r2SCAN on r2SCAN+rVV10 geometries run on B- and P-doped silica glass with B:P:Si = 3:2:14 (simulated as Si₂₈B₆P₄O₇₅), reaction P=O + H2 → P(H)-OH of one molecule with one P=O bond, attack on P at one representative 1.45 Å double bond whose O is attached to 1 P, with P–O distances of 1.45, 1.56, 1.56 and 1.58 Å around the attacked atom (remark: not checked against measurements; the glass is a bond-switching model) finished: encounter complex energy relative to the infinitely separated molecule and glass = 0.37 eV
r2SCAN+rVV10 run on amorphous SiO2 of low density, reaction Si-O + HCl → Si-Cl + H-O of one molecule with one Si-O bond, at one 1.62 Å bond picked as typical, with the attacked Si bonded to 4 O, and the leaving O to 2 Si at an angle of 123° to the bond (remark: not checked against measurements; the glass is a bond-switching model) finished: encounter complex energy relative to the infinitely separated molecule and glass = -0.34 eV
r2SCAN+rVV10 run on amorphous Y2O3, reaction Y-O + NH3 → Y-NH2 + H-O of one molecule with one Y-O bond, at one 2.12 Å bond picked for a low transition state, with the attacked Y bonded to 5 O, and the leaving O to 4 Y at angles of 96°, 98° and 160° to the bond (remark: not checked against measurements; a learned potential made the glass; other bonds change too; the search is unsure in glasses with a metal) finished: encounter complex energy relative to the infinitely separated molecule and glass = -0.31 eV
r2SCAN on r2SCAN+rVV10 geometries run on hydrogenated amorphous SiC with 42 atomic percent hydrogen (simulated as Si₄₀C₄₄H₆₀), reaction Si-CH3 + CH3OH → Si-OCH3 + CH4 of one molecule with one Si-CH3 bond, site: one bond selected for low TS energy, length: 1.85 Å, attacked Si neighbours: 4 C, leaving C neighbours: 3 H + 1 Si, angles to the bond at C: 105°, 111°, 116° (remark: not checked against measurements; the glass is a bond-switching model) finished: encounter complex energy relative to the infinitely separated molecule and glass = 0.54 eV
rev-vdW-DF2 on r2SCAN+rVV10 geometries run on GeSe₂ glass, reaction Ge-Se + HCl → Ge-Cl + H-Se of one molecule with one Ge-Se bond, attack at the Ge of one GeSe4 unit, 2.36 Å bond taken as typical, leaving Se shared by 2 Ge with a bridging angle of 102° (remark: not checked against measurements; a learned potential made the glass) finished: encounter complex energy relative to the infinitely separated molecule and glass = 0.40 eV
r2SCAN on r2SCAN+rVV10 geometries run on CH₂-bridged OSG (SiCOH) with CH₂ at 25% of the bridging sites (modeled as Si₃₂C₁₆O₄₈H₃₂), reaction Si-O + H2S → Si-SH + H-O of one molecule with one Si-O bond, attack on Si bonded to 3 O and 1 C, cleaving one 1.64 Å bond to O that bridges 2 Si at 135°, site chosen for low TS energy (remark: not checked against measurements; the glass is a bond-switching model) finished: encounter complex energy relative to the infinitely separated molecule and glass = 0.14 eV
rev-vdW-DF2 on r2SCAN+rVV10 geometries run on Ga₂O₃ glass, reaction Ga-O + NH3 → Ga-NH2 + H-O of one molecule with one Ga-O bond, at a typical 1.84 Å bond making Ga–O–Ga angles of 114° and 114°, target Ga bonded to 4 O, leaving O to 3 Ga (remark: not checked against measurements; a learned potential made the glass; other bonds change too; the search is unsure in glasses with a metal; includes a lasting rearrangement of the glass) finished: encounter complex energy relative to the infinitely separated molecule and glass = 0.24 eV
PBE0-D3(BJ) on r2SCAN+rVV10 geometries run on Hf₂Si₂O₅N₂ glass, reaction Si-N + HCl → Si-Cl + H-N of one molecule with one Si-N bond, for a single 1.75 Å bond selected for its low transition-state energy, attacked Si coordinated by 2 O and 2 N, leaving N by 3 Si at 110° and 120° to that bond (remark: not checked against measurements; a learned potential made the glass; other bonds change too; the search is unsure in glasses with a metal) finished: encounter complex energy relative to the infinitely separated molecule and glass = 0.82 eV
r2SCAN+rVV10 run on InGaZnO₄ glass, reaction Ga-O + NH3 → Ga-NH2 + H-O of one molecule with one Ga-O bond, at a representative 1.84 Å Ga–O bond, with the attacked Ga coordinated by 4 O, and the leaving O by 2 Ga and 1 Zn at 118° and 122° to that bond (remark: not checked against measurements; a learned potential made the glass; other bonds change too; the search is unsure in glasses with a metal) finished: encounter complex energy relative to the infinitely separated molecule and glass = 0.26 eV
r2SCAN+rVV10 run on ZnSnO₃ glass, reaction Zn-O + NH3 → Zn-NH2 + H-O of one molecule with one Zn-O bond, one Zn–O bond (2.01 Å, chosen for a low saddle-point energy), Zn under attack 4-fold coordinated by O, leaving O shared by 2 Sn and 1 Zn at 98° and 132° to the bond (remark: not checked against measurements; a learned potential made the glass; other bonds change too; the search is unsure in glasses with a metal; the energy may include a settling of the glass) finished: encounter complex energy relative to the infinitely separated molecule and glass = 0.08 eV
rev-vdW-DF2 on r2SCAN+rVV10 geometries run on OSG (SiCOH) with one methyl group per three Si atoms (modeled as Si₃₀C₁₀O₅₅H₃₀), reaction Si-O + HBr → Si-Br + H-O of one molecule with one Si-O bond, attack on Si bonded to 3 O and 1 C, cleaving one 1.65 Å bond to O that bridges 2 Si at 122°, site chosen for low TS energy (remark: not checked against measurements; the glass is a bond-switching model) finished: encounter complex energy relative to the infinitely separated molecule and glass = -0.47 eV
r2SCAN+rVV10 run on non-crystalline sp² BN, reaction B-N + H2S → B-SH + H-N of one molecule with one B-N bond, single 1.41 Å bond picked for low TS energy, attacked B 3-fold coordinated by N, leaving N 3-fold coordinated by B with its other bonds at 112° and 123° to this one (remark: not checked against measurements; the glass is a bond-switching model) finished: encounter complex energy relative to the infinitely separated molecule and glass = -0.51 eV
PBE0-D3(BJ) on r2SCAN+rVV10 geometries run on GeSe glass, reaction Ge-Se + H2 → Ge-H + H-Se of one molecule with one Ge-Se bond, one reaction site chosen for its low-lying saddle point, scissile bond 2.53 Å, target Ge with a first shell of 2 Se and 1 Ge, leaving Se shared by 2 Ge at an angle of 99° (remark: not checked against measurements; a learned potential made the glass) finished: encounter complex energy relative to the infinitely separated molecule and glass = -0.06 eV
r2SCAN on r2SCAN+rVV10 geometries run on amorphous HfAl2O5, reaction Hf-O + H2 → Hf-H + H-O of one molecule with one Hf-O bond, at one 2 Å bond picked as typical, with the attacked Hf bonded to 7 O, and the leaving O to 1 Al and 2 Hf at angles of 103° and 121° to the bond (remark: not checked against measurements; a learned potential made the glass; the search is unsure in glasses with a metal) finished: encounter complex energy relative to the infinitely separated molecule and glass = 0.88 eV
rev-vdW-DF2 on r2SCAN+rVV10 geometries run on Si₃₂P₄O₇₄ model of phosphosilicate glass with one phosphorus atom per eight silicon atoms, reaction Si-O + CH3OH → Si-OCH3 + H-O of one molecule with one Si-O bond, attack at the Si of one SiO4 unit, 1.61 Å bond taken as typical, leaving O shared by 2 Si with a bridging angle of 132° (remark: not checked against measurements; the glass is a bond-switching model) finished: encounter complex energy relative to the infinitely separated molecule and glass = -0.52 eV
r2SCAN+rVV10 run on amorphous CaMgSi2O6, reaction Si-O + HF → Si-F + H-O of one molecule with one Si-O bond, at one 1.6 Å bond picked for a low transition state, with the attacked Si bonded to 4 O, and the leaving O to 1 Si and 2 Ca at angles of 94° and 134° to the bond (remark: not checked against measurements; a learned potential made the glass; other bonds change too; the search is unsure in glasses with a metal) finished: encounter complex energy relative to the infinitely separated molecule and glass = -0.99 eV
rev-vdW-DF2 on r2SCAN+rVV10 geometries run on SiOCN glass (H atomic fraction 11%, model stoichiometry Si₄₀O₄₀N₁₈C₁₀H₁₄), reaction Si-N + CH3OH → Si-OCH3 + H-N of one molecule with one Si-N bond, one representative scissile bond of 1.72 Å making angles of 122° and 127° at N, first shells: 2 O and 2 N around the attacked Si, 3 Si around the leaving N (remark: not checked against measurements; the glass is a bond-switching model) finished: encounter complex energy relative to the infinitely separated molecule and glass = -0.06 eV
r2SCAN+rVV10 run on Si₃₀B₈O₇₂ model of borosilicate glass with four B for every 15 Si, reaction B-O + H2 → B-H + H-O of one molecule with one B-O bond, for one 1.37 Å bond taken as typical, with O (linking 1 B and 1 Si at 118°) displaced from the attacked B (3-fold coordinated by O) (remark: not checked against measurements; the glass is a bond-switching model) finished: encounter complex energy relative to the infinitely separated molecule and glass = 0.54 eV
rev-vdW-DF2 on r2SCAN+rVV10 geometries run on amorphous HfSiO4, reaction Si-O + NH3 → Si-NH2 + H-O of one molecule with one Si-O bond, at one 1.59 Å bond picked for a low transition state, with the attacked Si bonded to 4 O, and the leaving O to 1 Si and 1 Hf at an angle of 117° to the bond (remark: not checked against measurements; a learned potential made the glass; other bonds change too; the search is unsure in glasses with a metal) finished: encounter complex energy relative to the infinitely separated molecule and glass = -1.49 eV
r2SCAN on r2SCAN+rVV10 geometries run on amorphous ZrO2, reaction Zr-O + H2S → Zr-SH + H-O of one molecule with one Zr-O bond, at one 2.23 Å bond picked for a low transition state, with the attacked Zr bonded to 6 O, and the leaving O to 4 Zr at angles of 96°, 100° and 121° to the bond (remark: not checked against measurements; a learned potential made the glass; other bonds change too; the search is unsure in glasses with a metal) finished: encounter complex energy relative to the infinitely separated molecule and glass = 1.31 eV
r2SCAN+rVV10 run on Si₅₂N₅₆H₁₆ supercell representing Si-rich amorphous SiN:H with 13 at% H, reaction Si-Si + HCl → Si-Cl + H-Si of one molecule with one Si-Si bond, at one 2.43 Å bond picked for a low transition state, with the attacked Si bonded to 1 H, 2 N and 1 Si, and the leaving Si to 3 N and 1 Si at angles of 91°, 98° and 145° to the bond (remark: not checked against measurements; the glass is a bond-switching model) finished: encounter complex energy relative to the infinitely separated molecule and glass = -0.46 eV
PBE0-D3(BJ) on r2SCAN+rVV10 geometries run on GeS₂ glass, reaction Ge-S + H2 → Ge-H + H-S of one molecule with one Ge-S bond, attack at the Ge of one GeS4 unit, 2.26 Å bond taken as typical, leaving S shared by 2 Ge with a bridging angle of 82° (remark: not checked against measurements; a learned potential made the glass) finished: encounter complex energy relative to the infinitely separated molecule and glass = 0.20 eV
r2SCAN on r2SCAN+rVV10 geometries run on amorphous Na2Si2O5, reaction Si-O + HF → Si-F + H-O of one molecule with one Si-O bond, at one 1.61 Å bond picked as typical, with the attacked Si bonded to 4 O, and the leaving O to 2 Si at an angle of 162° to the bond (remark: not checked against measurements; a learned potential made the glass; other bonds change too; the search is unsure in glasses with a metal) finished: encounter complex energy relative to the infinitely separated molecule and glass = -0.02 eV
PBE0-D3(BJ) on r2SCAN+rVV10 geometries run on WO₃ glass, reaction W-O + HCl → W-Cl + H-O of one molecule with one W-O bond, W–O bond length 1.69 Å (typical site), attacked W coordination 5 O, leaving O coordination 1 W (remark: not checked against measurements; a learned potential made the glass; its cells are open ones, with large voids; the search is unsure in glasses with a metal) finished: encounter complex energy relative to the infinitely separated molecule and glass = 0.12 eV